DFT results

With HSE06 on r2SCAN+rVV10 geometries, we obtain for ZrO2:Pb (Pca2₁, 3.12% cation-site substitution, 1.56% of O sites vacant for charge balance) (zero external stress, single Zr31PbO63 SQS cell, concerted ferroelectric switching via tetragonal geometry) a theoretical bandgap energy (at the transition state) of 4.01 eV.
Calculations on gaseous BiCl3⁺ (doublet, cation of: bismuth trichloride) with ωB97X-D3(BJ) yield a min. Bi-Cl distance (centre to ligand) of 2.336 angstrom, a center-to-ligand d_max(Bi–Cl) of 2.493 angstrom, a smallest angle between two Bi–Cl bonds at the same Bi atom of 63 ° and a largest ∠Cl–Bi–Cl of 97 °.
With PBE0-D3(BJ)//ωB97X-D3(BJ), we obtain for gaseous WCp(CO)(NO) (name: carbonyl(cyclopentadienyl)(nitrosyl)tungsten) (remark: not checked against measurements; a ground state's spin is unsure) an EA (vertical) of 1.37 eV and an AEA of 1.61 eV.
With DLPNO-CCSD(T)/CBS//B3LYP-D4 plus ωB97M-V/SMD solvation, we obtain for the aqueous SiH3-Cl + HF2⁻ reaction (Si-Cl bond broken) (3 additional explicit H₂O, etchant at 1 mol L⁻¹, associative reaction path) (remark: this method missed its lab check; rough, as its top isn't a saddle) a ΔG‡ at 25 °C (maximum rise in G from the reactants or any prior minimum) of 26.3 kJ/mol and a log10 of the pseudo-first-order Eyring rate constant per bond in s⁻¹ at 25 °C and 1 mol/L etchant of 8.2.